## TmTl(111) on an Ag₂SO₄(001) substrate
r2SCAN+rVV10 with HSE06 band edges results
remark: this method failed a lab check: a barrier's change between two metals on one substrate; 4f levels left out
n-type Schottky barrier height: 1.48 eV
p-type Schottky barrier height: 1.68 eV

## CoAl(110)/Sr-terminated orthorhombic perovskite-type SrZrO₃(101) interface
r2SCAN+rVV10 with HSE06 band edges results
n-type Schottky barrier height: 1.45 eV

## TiC(100) on a CuPN₂(101) substrate
r2SCAN+rVV10 with HSE06 band edges results
remark: this method failed a lab check: a barrier's change between two metals on one substrate
n-type Schottky barrier height: 2.02 eV
p-type Schottky barrier height: 1.27 eV

## CaCrO₄(100) covered by Cs₂PbCl₆(111)
r2SCAN+rVV10 results
W_sep: 0.371 J m-2
shortest nearest-neighbour distance across the interface: 2.92 Å
interface dipole: -0.905 eV

## Ti₂GaC(0001) covered by Pd₇Se₄(110)
r2SCAN+rVV10 results
W_sep: 4.39 J m-2
shortest nearest-neighbour distance across the interface: 2.56 Å
work function difference (Pd₇Se₄ minus Ti₂GaC): 0.497 eV

## Mg₃O₉Y₄ (R32, #155)
r2SCAN meta-GGA results
mean atomic volume: 13.8 A^3/atom

## Ba₂ZrS₄(001)/rhombohedral Al₂O₃(01-12) heterojunction
r2SCAN+rVV10 with HSE06 band edges results
VBM of Ba₂ZrS₄ relative to Al₂O₃: 2.21 eV
CBM of Ba₂ZrS₄ relative to Al₂O₃: -4.63 eV

## GaSe/WSi₂N₄ vdW heterojunction
r2SCAN+rVV10 with HSE06 band edges results
remark: this method failed a lab check: barrier for holes
VBM of WSi₂N₄ relative to GaSe: 0.623 eV

## B₆O(0001)/Si(100) heterojunction, lattice match 2
r2SCAN+rVV10 with HSE06 band edges results
VBM of B₆O relative to Si: -1.88 eV
CBM of B₆O relative to Si: -0.187 eV

## RbYS₂(10-14)/WSe₂(0001) heterojunction
r2SCAN+rVV10 with HSE06 band edges results
VBM of RbYS₂ relative to WSe₂: -0.175 eV
CBM of RbYS₂ relative to WSe₂: 1.63 eV

## PtTeSe/ZrSeS vdW heterojunction
r2SCAN+rVV10 results
areal binding energy: 14.1 meV/Å²
interfacial distance: 3.33 Å
interface dipole: -0.0220 eV

## P-3m1 La2O2Se(0001) on C2/c CaGa4O7(110)
r2SCAN+rVV10 results
W_sep: 1.59 J m-2
shortest nearest-neighbour distance across the interface: 1.83 Å
interface dipole: -0.861 eV

## CuGaS₂(110) covered by SrNb₂O₆(010)
r2SCAN+rVV10 results
W_sep: 0.533 J m-2
shortest nearest-neighbour distance across the interface: 1.92 Å
interface dipole: -0.988 eV

## MoSeS/ZrSe₂ vdW heterojunction
r2SCAN+rVV10 results
areal binding energy: 15.6 meV/Å²
interfacial distance: 3.36 Å
interface dipole: -0.0176 eV

## Fm-3m Ag(111) on P-3m1 CaCd2P2(10-11), fit 3
r2SCAN+rVV10 with HSE06 band edges results
remark: this method failed a lab check: a barrier's change between two metals on one substrate
n-type Schottky barrier height: 0.771 eV
p-type Schottky barrier height: 0.847 eV

## SrTiO₃(110)/AlGaAs₂(100) [zincblende (110)] heterojunction
r2SCAN+rVV10 with HSE06 band edges results
VBM of SrTiO₃ relative to AlGaAs₂: -3.21 eV
CBM of SrTiO₃ relative to AlGaAs₂: -1.62 eV

## BaHg₆Na (P-6m2, #187), (0001) surface
r2SCAN meta-GGA results
surface energy: 0.41 J m-2

## Pnma CaZrO3(001) on P42/mnm MnF2(100)
r2SCAN+rVV10 with HSE06 band edges results
VBM of CaZrO₃ relative to MnF₂: -0.599 eV
CBM of CaZrO₃ relative to MnF₂: 0.217 eV

## Ru(10-11) covered by SmRh(110), lattice match 4
r2SCAN+rVV10 results
W_sep: 3.56 J m-2
shortest nearest-neighbour distance across the interface: 2.51 Å
work function difference (SmRh minus Ru): -1.62 eV

## Hf2Ti2N3 (C2/m)
r2SCAN meta-GGA results
mass per unit volume: 9.78 g/cm3
decomposition energy (negative if stable): 0 meV atom⁻¹
crystal binding energy relative to isolated atoms: 6.95 eV atom⁻¹
DOS at EF: 0.42 per eV per atom

## Pbca PdSe2(001) on Pm-3m SrTiO3(110)
r2SCAN+rVV10 results
W_sep: 0.385 J m-2
shortest nearest-neighbour distance across the interface: 2.96 Å
interface dipole: -0.328 eV

## Ni₃Cd on an a-SiO₂ substrate
r2SCAN with HSE06 band edges results
remark: a learned potential made the glass; doubtful
p-type Schottky barrier height: 5.36 eV

## PdSe₂ monolayer on a Pb(111) electrode
r2SCAN+rVV10 with HSE06 band edges results
remark: this method failed a lab check: a barrier's change between two contacts, against spectra
n-type Schottky barrier height: 0.681 eV
p-type Schottky barrier height: 1.56 eV

## Sr0.5Pb0.5Zr0.75Hf0.25O3/YInO3 on YInO3(001)
a dielectric-dependent hybrid+SOC results
VBM of Sr₀.₅Pb₀.₅Zr₀.₇₅Hf₀.₂₅O₃ relative to YInO₃: 0.474 eV
calculated energy gap of Sr₀.₅Pb₀.₅Zr₀.₇₅Hf₀.₂₅O₃: 3.98 eV
calculated energy gap of YInO₃: 4.80 eV